## ordered Cs0.25Rb0.75AsO2 [Pm, No. 6]
MACE-MPA-0+D3(BJ) (machine-learned potential) results
aggregate shear-wave velocity V_S: 1.518 km/s
θ_D from the mean sound velocity: 185.0 K

## In4P3N [P-43m, No. 215]
GGA-PBE results
aggregate shear-wave velocity V_S: 2.551 km/s
θ_D from the mean sound velocity: 296.0 K

## HfSnGeSiO8 [P2, No. 3]
GGA-PBE results
aggregate shear-wave velocity V_S: 3.708 km/s
θ_D from the mean sound velocity: 563.0 K

## ordered Cs0.5Rb1.5Se3 [Cm, No. 8]
MACE-MPA-0 (machine-learned potential) results
remark: doubtful: it relaxed to a cell whose proportions differ from the given one's by over 8%
aggregate shear-wave velocity V_S: 1.295 km/s
θ_D from the mean sound velocity: 128.4 K

## W3TaGe4Si4 [Cm, No. 8]
MACE-MPA-0 (machine-learned potential) results
aggregate shear-wave velocity V_S: 3.657 km/s
θ_D from the mean sound velocity: 492.9 K

## TaNbW2Si8 [P-1]
r²SCAN results
aggregate shear-wave velocity V_S: 4.530 km/s
θ_D from the mean sound velocity: 616.3 K

## Al2Ga2InScN6 [Cm, No. 8]
PET-OMat-S (machine-learned potential) results
aggregate shear-wave velocity V_S: 4.008 km/s
θ_D from the mean sound velocity: 573.1 K

## In2AlScO6 [R3, No. 146]
SevenNet-l3i5+D3(BJ) (machine-learned potential) results
aggregate shear-wave velocity V_S: 3.588 km/s
θ_D from the mean sound velocity: 530.4 K

## ordered Cs0.25Rb0.75Cl0.5Br0.5 [I4/mmm, No. 139]
PET-OMAD-S (machine-learned potential) results
aggregate shear-wave velocity V_S: 1.474 km/s
θ_D from the mean sound velocity: 143.9 K

## Pd3Ir [Pm-3m, No. 221]
MACE-MPA-0 (machine-learned potential) results
aggregate shear-wave velocity V_S: 2.353 km/s
θ_D from the mean sound velocity: 318.8 K

## Cs3RbPt2Cl12 [P-4m2]
MACE-MPA-0 (machine-learned potential) results
aggregate shear-wave velocity V_S: 1.288 km/s
θ_D from the mean sound velocity: 132.2 K

## AgCu3O2 [R-3m, No. 166]
DFT-LDA results
aggregate shear-wave velocity V_S: 1.354 km/s
θ_D from the mean sound velocity: 194.6 K